{"formula": "RbLiO (11-20)", "sg": "P63/mmc", "case": "6.8 Å thin film", "xc": "HSE06@PBE", "electron affinity [eV]": 0.9}
{"formula": "GaAl5N6", "case": "(10-10)-oriented slab, thickness ≈ 9 Å, indexed as {11-20} in the underlying hexagonal cell", "xc": "HSE06 hybrid DFT", "electron affinity [eV]": 2.6}
{"formula": "SiGeN2O (100)", "sg": "P21", "case": "9.7 Å thin film", "xc": "HSE06@PBE", "electron affinity [eV]": 3.6}
{"formula": "scheelite LaNbO4 (001)", "case": "5.7 Å thin film", "xc": "DFT (PBE)", "electron affinity [eV]": 2.6}